Calculated properties

| Crystal | Symmetry | Method | Bulk modulus B [GPa] |
|---|---|---|---|
| Sr4Mg3Ag | P4/mmm | GGA-PBEsol | 24 |
| Al1 P3 | R$\bar{3}$m | PET-OMAD-S (machine-learned potential) | 73 |